First-principles data

bare TiN(100) surface, reaction TiI4 → TiI3* + I* at a full inhibitor layer of aniline (bound by aniline → C6H6N* + ½ H2; 4.5 per nm²), surface cell area 1.78 nm², p = 10 Pa
functional: transition-state theory on r2SCAN+rVV10
remark: not checked against measurements; an unconfirmed saddle; with estimated vibrations
log₁₀ of the Arrhenius prefactor for the surface reaction starting from the adsorbed state, in s⁻¹, at 400 °C: 12.3
decadic logarithm of the rate coefficient in s⁻¹ for reaction out of the adsorbed state at 400 °C: -2.0

aminated (001) facet of monoclinic HfO2 with bridge sites occupied by NH2 at 3.8 groups/nm² and OH at 3.8 groups/nm², reaction O-H* + MoO2Cl2 → O-MoO2Cl* + HCl at a full inhibitor layer of aniline (bound by aniline + NH2* → C6H6N* + NH3; 3.8 per nm²), less one molecule per cell,, surface cell area 1.06 nm², p = 10 Pa
functional: transition-state theory on r2SCAN+rVV10
remark: not checked against measurements; from a constrained structure, not a true saddle; the slab has a lower form; the true top may be higher; with estimated vibrations
log₁₀ of the Arrhenius prefactor for the surface reaction starting from the adsorbed state, in s⁻¹, at 400 °C: 14.0
decadic logarithm of the rate coefficient in s⁻¹ for reaction out of the adsorbed state at 400 °C: 2.8

amorphous SiO2 film surface with an areal OH density of 4.1/nm², reaction O-H* + Ta(NtBu)(NMe2)3 → O-Ta(NtBu)(NMe2)2* + HNMe2 (Ta(NtBu)(NMe2)3 = (tert-butylimido)tris(dimethylamido)tantalum) at a full inhibitor layer of (dimethylamino)trimethylsilane (bound by SiMe3(NMe2) + H* → SiC3H9* + C2H7N; 2.8 per nm²), less one molecule per cell,, surface cell area 1.45 nm², p = 10 Pa
functional: transition-state theory on r2SCAN+rVV10
remark: not checked against measurements; includes a rearrangement of the surface; one patch of a glass that a learned potential made; the slab has a lower form; with estimated vibrations
log₁₀ of the Arrhenius prefactor for the surface reaction starting from the adsorbed state, in s⁻¹, at 250 °C: 12.2
log10 of the backward rate constant (s⁻¹) at 250 °C: 6.5
log10 of the reaction probability per impingement at T = 250 °C: -0.7

pristine W(110), reaction HfCl4 → HfCl3* + Cl* at a full inhibitor layer of diethyl disulfide (bound by Et2S2 → 2 C2H5S*; 2.7 per nm²), surface cell area 1.48 nm², p = 10 Pa
functional: transition-state theory on r2SCAN+rVV10
remark: not checked against measurements; from a constrained structure, not a true saddle; the inhibitors move aside, over an unknown barrier; the top may be a constrained point on the way into the layer; with estimated vibrations
log₁₀ of the Arrhenius prefactor for the surface reaction starting from the adsorbed state, in s⁻¹, at 250 °C: 11.6

wurtzite CoO(0001) with 5.7 bridging OH per nm² (a model of cobalt's native oxide), reaction Ru(tmm)(CO)3 → Ru(tmm)(CO)2* + CO (Ru(tmm)(CO)3 = tricarbonyl(trimethylenemethane)ruthenium) at a full inhibitor layer of (dimethylamino)trimethylsilane (bound by SiMe3(NMe2) + H* → SiC3H9* + C2H7N; 2.8 per nm²), 1.40 nm² cell, gas at 10 Pa
functional: transition-state theory on r2SCAN+rVV10
remark: not checked against measurements; from a constrained structure, not a true saddle; with estimated vibrations
log₁₀ of the Arrhenius prefactor for the surface reaction starting from the adsorbed state, in s⁻¹, at 250 °C: 13.0
decadic logarithm of the rate coefficient in s⁻¹ for reaction out of the adsorbed state at 250 °C: -22.6

bare Ru(0001), reaction [C2H5O]* + Ru(EtCp)(dmpd) → dmpd* + [C2H5O]Ru(EtCp) (Ru(EtCp)(dmpd) = (2,4-dimethylpentadienyl)(ethylcyclopentadienyl)ruthenium) at a full inhibitor layer of ethanol (bound by EtOH → C2H5O* + ½ H2; 5.7 per nm²), less one molecule per cell,, 1.57 nm² cell, gas at 10 Pa
functional: transition-state theory on r2SCAN+rVV10
remark: not checked against measurements; from a constrained structure, not a true saddle; with estimated vibrations
log₁₀ of the Arrhenius prefactor for the surface reaction starting from the adsorbed state, in s⁻¹, at 250 °C: 14.0
decadic logarithm of the rate coefficient in s⁻¹ for reaction out of the adsorbed state at 250 °C: -16.0

model native oxide of Mo: a-MoO3, 4.1 OH nm⁻², reaction Mo(PhEt)2 → C16H19Mo* + H* (by C-H scission; Mo(PhEt)2 = bis(ethylbenzene)molybdenum), surface cell area 1.46 nm², p = 10 Pa
functional: transition-state theory on r2SCAN+rVV10
remark: this method missed its lab check on sticking probabilities; a higher saddle may lie on the way; a lower path may exist; one patch of a glass that a learned potential made; with estimated vibrations
log₁₀ of the Arrhenius prefactor for the surface reaction starting from the adsorbed state, in s⁻¹, at 250 °C: 12.6
decadic logarithm of the rate coefficient in s⁻¹ for reaction out of the adsorbed state at 250 °C: -11.1

OH/H-terminated Si(100)-(2×1) (one of each per dimer, all OH on the same side of the dimer row), reaction O-[C3H9Si]* + MoCl5 → O-MoCl4* + [C3H9Si]Cl at a full inhibitor layer of (dimethylamino)trimethylsilane (bound by SiMe3(NMe2) + H* → SiC3H9* + C2H7N; 3.4 per nm²), surface cell area 1.18 nm², p = 10 Pa
functional: transition-state theory on r2SCAN+rVV10
remark: not checked against measurements; an electron may have moved between the precursor and the surface; from a constrained structure, not a true saddle; with estimated vibrations
log₁₀ of the Arrhenius prefactor for the surface reaction starting from the adsorbed state, in s⁻¹, at 400 °C: 12.5
decadic logarithm of the rate coefficient in s⁻¹ for reaction out of the adsorbed state at 400 °C: -21.0

pristine Rh(111), reaction [C5H14NSi]* + HfCl4 → Cl* + [C5H14NSi]HfCl3* at a full inhibitor layer of (dimethylamino)trimethylsilane (bound by SiMe3(NMe2) → SiC5H14N* + ½ H2; 2.0 per nm²), surface cell area 0.99 nm², p = 10 Pa
functional: transition-state theory on r2SCAN+rVV10
remark: not checked against measurements; r2SCAN+rVV10's magnetism here may be an artefact; with estimated vibrations
log₁₀ of the Arrhenius prefactor for the surface reaction starting from the adsorbed state, in s⁻¹, at 250 °C: 12.1
decadic logarithm of the rate coefficient in s⁻¹ for reaction out of the adsorbed state at 250 °C: 2.2

GaN(0001), with OH on three in four of the top Ga atoms and H2O on the rest, reaction MoCl5 → MoCl5* (in which the surface's O-H bond parts), 1.05 nm² cell, gas at 10 Pa
functional: transition-state theory on r2SCAN+rVV10
remark: this method missed its lab check on sticking probabilities; a lower, reacted state exists; from a constrained structure, not a true saddle; includes a surface proton's move; the polar slab has an unscreened field; the slab has a lower form; with estimated vibrations
log₁₀ of the Arrhenius prefactor for the surface reaction starting from the adsorbed state, in s⁻¹, at 250 °C: 12.5
decadic logarithm of the rate coefficient in s⁻¹ for reaction out of the adsorbed state at 250 °C: -1.1

uncovered cubic TaN(100) in a distorted form, reaction Ru(chd)(CO)3 → Ru(chd)(CO)2* + CO* (Ru(chd)(CO)3 = tricarbonyl(1,3-cyclohexadiene)ruthenium), surface cell area 1.54 nm², p = 10 Pa
functional: transition-state theory on r2SCAN+rVV10
remark: this method missed its lab check on sticking probabilities; a structure isn't fully relaxed; the ideal slab's distortion is peculiar to this cell; the saddle may be that of another motion
log₁₀ of the Arrhenius prefactor for the surface reaction starting from the adsorbed state, in s⁻¹, at 250 °C: 13.4
decadic logarithm of the rate coefficient in s⁻¹ for reaction out of the adsorbed state at 250 °C: 6.7

bare Cu(111), reaction [C4H7O2]* + HfCl4 → Cl* + [C4H7O2]HfCl3* at a full inhibitor layer of butanoic acid (bound by nPrCOOH → C4H7O2* + ½ H2; 6.1 per nm²), less one molecule per cell,, 1.48 nm² cell, gas at 10 Pa
functional: transition-state theory on r2SCAN+rVV10
remark: not checked against measurements; from a constrained structure, not a true saddle; the top may be a constrained point on the way into the layer; with estimated vibrations
log₁₀ of the Arrhenius prefactor for the surface reaction starting from the adsorbed state, in s⁻¹, at 250 °C: 12.1
decadic logarithm of the rate coefficient in s⁻¹ for reaction out of the adsorbed state at 250 °C: 5.3